[LDA] Sr2CdSe2F2 (P-4m2, #115): shear modulus (VRH average) = 30.06 GPa, VRH-averaged elastic modulus E = 77.69 GPa, second-order elastic constant C11 = 117.7 GPa, second-order elastic constant C12 = 29.84 GPa, second-order elastic constant C13 = 46.69 GPa
[MACE-MPA-0 (machine-learned potential)] Hf3CN2 (Immm, #71): shear modulus (VRH average) = 181.6 GPa, VRH-averaged elastic modulus E = 451.9 GPa, Poisson's ratio (Voigt–Reuss–Hill average) = 0.244, polycrystalline longitudinal sound velocity = 6.319 km/s, transverse acoustic velocity vT in polycrystalline form = 3.676 km/s, Debye temperature from elastic constants = 532.6 K
[GFN1-xTB (tight binding)] In4NP2As (P-4m2, #115): shear modulus (VRH average) = 20.35 GPa, VRH-averaged elastic modulus E = 55.21 GPa, second-order elastic constant C11 = 99.13 GPa, second-order elastic constant C12 = 41.21 GPa, second-order elastic constant C13 = 51.99 GPa, second-order elastic constant C33 = 88.36 GPa
[HSE06] Sr2Mg2Pt2Si3Ge (C2): shear modulus (VRH average) = 53.79 GPa, VRH-averaged elastic modulus E = 132.6 GPa, Poisson's ratio (Voigt–Reuss–Hill average) = 0.232, polycrystalline longitudinal sound velocity = 4.863 km/s, transverse acoustic velocity vT in polycrystalline form = 2.871 km/s, Debye temperature from elastic constants = 351.2 K
[PET-OMat-S (machine-learned potential)] AgCNSe (Pnnm, #58): shear modulus (VRH average) = 5.19 GPa, VRH-averaged elastic modulus E = 12.04 GPa, Poisson's ratio (Voigt–Reuss–Hill average) = 0.159, polycrystalline longitudinal sound velocity = 1.878 km/s, transverse acoustic velocity vT in polycrystalline form = 1.196 km/s, Debye temperature from elastic constants = 135.1 K
[SevenNet-0 (machine-learned potential)] ScRhIr2 (P4/mmm, #123): shear modulus (VRH average) = 48.87 GPa, VRH-averaged elastic modulus E = 135.4 GPa, second-order elastic constant C11 = 231.3 GPa, second-order elastic constant C12 = 196.3 GPa, second-order elastic constant C13 = 163.5 GPa, second-order elastic constant C33 = 270.1 GPa
[PBEsol] ordered SnS0.2Se0.8 (C2/m, #12): shear modulus (VRH average) = 32.03 GPa, VRH-averaged elastic modulus E = 80.88 GPa, Poisson's ratio (Voigt–Reuss–Hill average) = 0.263, polycrystalline longitudinal sound velocity = 4.048 km/s, transverse acoustic velocity vT in polycrystalline form = 2.297 km/s, Debye temperature from elastic constants = 257.5 K
[PET-OMAD-S+D3(BJ) (machine-learned potential)] BeCdHg2Te4 (P-42m, #111): shear modulus (VRH average) = 15.00 GPa, VRH-averaged elastic modulus E = 40.90 GPa, second-order elastic constant C11 = 62.21 GPa, second-order elastic constant C12 = 44.44 GPa, second-order elastic constant C13 = 43.61 GPa, second-order elastic constant C33 = 60.21 GPa